Calculated properties

orthorhombic PtRhO4 (space group Cmmm, No. 65) by DFT (r2SCAN) => site-resolved magnetic moment (Pt) 0.09 Bohr magnetons, site-resolved magnetic moment (Rh) 0.32 Bohr magnetons
orthorhombic FeNiRh (space group Imm2, No. 44) by DFT (r2SCAN) => site-resolved magnetic moment (Fe) 3.26 Bohr magnetons, site-resolved magnetic moment (Ni) 0.98 Bohr magnetons, site-resolved magnetic moment (Rh) 0.88 Bohr magnetons
tetragonal FePt5Ag2 (space group I4/mmm, No. 139) by DFT (r2SCAN) => site-resolved magnetic moment (Fe) 3.54 Bohr magnetons
RhPd14Ga (space group Amm2) by DFT (r2SCAN) => site-resolved magnetic moment (Rh) 1.04 Bohr magnetons
orthorhombic FrUZrTe5 (space group Pmma, No. 51) by r²SCAN+rVV10 => site-resolved magnetic moment (U) 2.32 Bohr magnetons, site-resolved magnetic moment (Zr) 0.08 Bohr magnetons
tetragonal Ti5MnAl2 (space group I4/mmm, No. 139) by DFT (r2SCAN) => site-resolved magnetic moment (Mn) -1.95 Bohr magnetons
cubic Ca2Ir2O7 (space group Fd-3m, No. 227) by DFT (r2SCAN) => site-resolved magnetic moment (Ir) 0.19 Bohr magnetons
rhombohedral Sr7CaMnFe7O24 (space group R3m, No. 160) by r²SCAN+U => site-resolved magnetic moment (Mn) 2.85 Bohr magnetons
SrRu3O12 (space group R3c) by DFT (r2SCAN) => site-resolved magnetic moment (Ru) 0.25 Bohr magnetons
tetragonal Ni3Pt4Sb (space group I4/mmm, No. 139) by DFT (r2SCAN) => site-resolved magnetic moment (Pt) 0.19 Bohr magnetons
tetragonal YCo2Sb2 (space group I4/mmm, No. 139) by DFT (r2SCAN) => site-resolved magnetic moment (Co) 0.97 Bohr magnetons
tetragonal V4FeRh4 (space group I4/mmm, No. 139) by DFT (r2SCAN) => site-resolved magnetic moment (V) 0.79 Bohr magnetons, site-resolved magnetic moment (Fe) -2.58 Bohr magnetons, site-resolved magnetic moment (Rh) -0.07 Bohr magnetons
tetragonal TlLaCu2F8 (space group I422, No. 97) by DFT (r2SCAN) => site-resolved magnetic moment (Cu) 0.76 Bohr magnetons, site-resolved magnetic moment (F) 0.06 Bohr magnetons
YZn3Mn4O12 (space group Im-3) by r²SCAN+U => site-resolved magnetic moment (Mn) 2.91 Bohr magnetons
orthorhombic KCe2S6 (space group Immm, No. 71) by r²SCAN+rVV10 => site-resolved magnetic moment (Ce) 0.54 Bohr magnetons
tetragonal NiMnTaO6 (space group P4_2nm, No. 102) by r²SCAN+U => site-resolved magnetic moment (Ni) 1.17 Bohr magnetons, site-resolved magnetic moment (Mn) 2.65 Bohr magnetons
monoclinic RaPu(PO4)2 (space group C2/c, No. 15) by DFT (r2SCAN) => site-resolved magnetic moment (Pu) 3.65 Bohr magnetons
monoclinic NpH2Cl8 (space group C2/m, No. 12) by r²SCAN+rVV10 => site-resolved magnetic moment (Np) 1.37 Bohr magnetons
TlCoTaS3 (space group P21/m) by DFT (r2SCAN) => site-resolved magnetic moment (Co) 1.45 Bohr magnetons, site-resolved magnetic moment (Ta) -0.17 Bohr magnetons
monoclinic La2CuRhO6 (space group P2_1/c, No. 14) by DFT (r2SCAN) => site-resolved magnetic moment (Cu) 0.79 Bohr magnetons, site-resolved magnetic moment (Rh) 0.37 Bohr magnetons
triclinic RhGeF6 (space group P-1, No. 2) by DFT (r2SCAN) => site-resolved magnetic moment (Rh) 0.72 Bohr magnetons
orthorhombic CrAmS3 (space group Pnma, No. 62) by DFT (r2SCAN) => site-resolved magnetic moment (Cr) 2.73 Bohr magnetons, site-resolved magnetic moment (Am) 6.06 Bohr magnetons
CoIr5Al6 (space group Cmmm) by DFT (r2SCAN) => site-resolved magnetic moment (Co) 1.12 Bohr magnetons
tetragonal ScTiGa (space group P4/nmm, No. 129) by DFT (r2SCAN) => site-resolved magnetic moment (Ti) 0.70 Bohr magnetons